Computed values

Compound & Space group & Case & Theory & Remark & Result & measured \\
\hline
rhombohedral BaPbI & R-3m & - & vdW-DF3-opt1 & - & volume 42.5 Å^3/atom & - \\
orthorhombic Ga4SnSb2Te & Fmm2 & +1.6% biaxial strain parallel to (001) & r²SCAN & - & strain energy 3.296 meV/atom; average in-plane stress (σxx + σyy)/2 (tensile > 0) 1.144 GPa & - \\
VTe2 & P63mc & +1.5% biaxial strain in the (0001) plane & rev-vdW-DF2 & doubtful & net magnetic moment μ 0.29 μ_B/atom & - \\
CrZnO2 & R-3m & - & TM & doubtful: it includes the strain energy of another functional's geometry & formation enthalpy -1.49 eV per atom & - \\
tetragonal Rh3Ni3Ru2Al8 & P4/mmm & P4/mmm chemical order, 83% hetero-pairs & DFT-LDA & - & mean density of states in a window of roughly ±0.4 eV centred on EF 0.375 states/eV per atom & - \\
tetragonal Sr5Bi2OS & P4/mmm & - & GGA-PBEsol & - & frequency of the lowest Γ-point optical mode (negative values denote imaginary frequencies) -64.55 cm-1 & - \\
monoclinic C8H8I4 & P21/c & keeping the C8H8Br4 lattice & r²SCAN+D3(BJ) & - & computed minimum direct band gap 2.597 eV & - \\
InAlS2Se & Cmc21 & - & HSE06+D3 & - & volume 23.6 Å^3/atom & - \\
orthorhombic RbV4O9 & Ama2 & - & PBE+U & - & cell parameter a 10.43 Å; cell parameter along the b axis 7.235 Å; unit-cell parameter c 12.69 Å & - \\
monoclinic Mg3MoN4 & C2/m & - & GGA-PBEsol & - & volume 12.1 Å^3/atom & - \\
AgAlS2 & R3m & - & HSE & - & E_onset (α = 10 μm⁻¹) 3.776 eV; reflectivity R(λ = 589 nm) 19.75 %; index of refraction at 589 nm 2.599; extinction coefficient at 589 nm 0.000; index of refraction at 193 nm 2.681; extinction coefficient at 193 nm 1.282 & AgAlS2 (chalcopyrite, I-42d): refractive index 2.3 \\
L12 FePd3 & - & -2.4% strain applied along the [110] axis & MEAM (force field) & - & strain energy 4.112 meV/atom; tension-positive uniaxial stress -4.068 GPa & - \\
tetragonal Fe2PbSi & P4/mmm & - & GGA-PBEsol & - & mass density 9.743 g/cc; average distance from each atom to its closest neighbor 2.516 Å; cell parameter a 2.983 Å; unit-cell parameter c 6.648 Å; average distance from the Pb site to its 14 nearest neighbors 3.050 Å & - \\
orthorhombic K2CdSn & Cmcm & - & WC & doubtful: it includes the strain energy of another functional's geometry & formation enthalpy -0.21 eV per atom & - \\
C12H24N2Se2 & P-1 & - & evGW@r²SCAN & - & computed minimum direct band gap 4.704 eV & - \\
tetragonal BeHg4Se5 & I-4 & +0.8% biaxial strain parallel to (100) & r²SCAN & - & unit-cell parameter c 6.042 Å; mass density 7.507 g/cc; average distance from each atom to its closest neighbor 2.466 Å; minimum distance from Be to its nearest neighbors 2.259 Å; longest Be bond length in the first coordination shell 2.262 Å; relative change in the (100) interplanar spacing -1.024 % & - \\
rhombohedral BaAl2HfO6 & R-3 & - & DD-r²SCANH & - & computed band gap 6.99 eV & - \\
orthorhombic WTiIr2O8 & Cmm2 & - & PET-OMat-S (machine-learned potential) & - & incompressibility 232 GPa & - \\
Rb2ZnHgF6 & Fm-3m & - & rMS-RPBEl & - & volume 17.4 Å^3/atom & - \\
tetragonal Co4Rh & I4/m & under 4 GPa & DFT-LDA & - & mean density of states in a window of roughly ±0.2 eV centred on EF 1.797 states/eV per atom; spin polarization around the Fermi energy -4.87 %; largest atomic spin magnetic moment 1.440 μ_B & - \\
cubic KAt (potassium astatide) & Fm-3m & - & GGA-PBEsol & - & computed minimum direct band gap 2.912 eV & - \\
orthorhombic K2PdSe2 & Immm & - & r²SCAN & - & computed band gap 1.02 eV & - \\
BaNi2Sb2 & I4/mmm & - & GGA-PBEsol & - & mean density of states in a window of roughly ±0.2 eV centred on EF 0.579 states/eV per atom & - \\
trigonal NbWSe2Te2 & P3m1 & +1% biaxial strain parallel to (0001) & r²SCAN+rVV10 & - & strain energy 2.414 meV/atom; average in-plane stress (σxx + σyy)/2 (tensile > 0) 1.680 GPa & - \\